First-principles data

r2SCAN+rVV10 predicts that SrHfSb2 (R-3m, rhombohedral) has a net magnetic moment μ of 0.0 μB per atom.

r²SCAN predicts that YAlSe3 (Pm, monoclinic) has a V/N of 28 Å³ per atom.

r2SCAN+rVV10 gives BiIn4Se3 (I4/mmm) a D_calc of 7.19 g/cc, a ΔE vs. competing phases of 66 meV atom⁻¹, an energy of cohesion of 3.09 eV/atom and a DOS at the Fermi level of 0.34 per eV per atom.

HSE gives CdGa4Sb4Se (R3m, rhombohedral) a calculated minimum direct energy gap of 0.69 eV, a calculated band gap with SOC of 0.45 eV, a D_calc of 5.48 g/cc and a ΔE vs. competing phases of 7 meV atom⁻¹.

r²SCAN predicts that CuPt-ordered GaAlAs2 (R3m, rhombohedral) has an electronic part of the relative permittivity at the r²SCAN level of 9.72.

r2SCAN+rVV10 predicts that LiAlGeSe4 (I-4, tetragonal) has a minimum CB to CB+1 separation ΔE_min around the CBM of 1.23 eV, a lightest principal electron mass of 0.47 m_0, an effective electron mass mn* in the direction of largest mass of 0.61 m_0, an abs(Ec↑ − Ec↓) of 0.00 eV, a splitting between the lowest and next conduction bands at the conduction band minimum of 1.28 eV and a minimum VB1–VB2 splitting over states near the VBM of 0.00 eV.

r²SCAN gives a (20-1)-oriented MoRu2 surface (C2/m, monoclinic) a fluorine adsorption energy calculated with the r²SCAN functional of -1.164 eV.

r²SCAN gives Bi3Cd5O12 (P-62m, hexagonal) (remark: with spin-orbit coupling) a ΔE vs. competing phases of 51 meV atom⁻¹.

r2SCAN+rVV10 gives Cd5Te4Se (P3m1, trigonal) a bulk modulus K of 44 GPa.

r²SCAN predicts that Hf8F (P-3m1, trigonal) (spin-unpolarized) has a V/N of 20 Å³ per atom.

r2SCAN+D4 predicts that Bi4SeS2 (R-3m, rhombohedral) has a D_calc of 7.89 g/cc, a ΔE vs. competing phases of 42 meV atom⁻¹ and a DOS at the Fermi level of 0.11 per eV per atom.

r2SCAN+U predicts that Mn(BF4)F (Pnma, orthorhombic) has a net magnetic moment μ of 0.0 μB per atom.

RPBE predicts that a (001)-oriented LiZr4N5 surface (I4/m, tetragonal) (slab: large) has a DFT-RPBE adsorption energy E_ads of F of -1.644 eV.

r2SCAN+rVV10 gives TaCoSi (Pnma, orthorhombic) a formation energy of -0.7 eV/atom.

r²SCAN gives AlSiPo (R-3m, rhombohedral) a net magnetic moment μ of 0.0 μB per atom.

r²SCAN gives a (001)-oriented SrGd2O4 surface (Pnma, orthorhombic) a specific surface energy of 0.9 J/m².

r2SCAN+rVV10 predicts that neutral V_Te in CdAlAsTe (R3m, rhombohedral) (Te-rich regime) has a defect formation energy of 1.5 eV.

r2SCAN+rVV10 predicts that BeCdGe2P4 (I-4) has a bulk modulus K of 84 GPa.

r2SCAN+rVV10 predicts that BaCa2(AsO4)2 (C2/c) (no spin) has a V/N of 13 Å³ per atom.

r²SCAN predicts that a (114)-oriented Pd4GaGe surface (Pnma, orthorhombic) has a work function φ of 4.8 eV.

r2SCAN+rVV10 predicts that the (10-14) surface of L11 NiCu (R-3m) has a work function φ of 4.8 eV.

r²SCAN gives CaRh2P2 (I4/mmm, tetragonal) a D_calc of 6.57 g/cc, a ΔE vs. competing phases of 33 meV atom⁻¹, an energy of cohesion of 5.01 eV/atom and a DOS at the Fermi level of 0.63 per eV per atom.

HSE gives Ba4SbAsO (I4mm, tetragonal) a calculated minimum direct energy gap of 1.20 eV.

r2SCAN+U gives BaCo2Nb2O8 (I4_1/acd, tetragonal) a modulus of rigidity of 35 GPa and a tensile modulus of 91 GPa.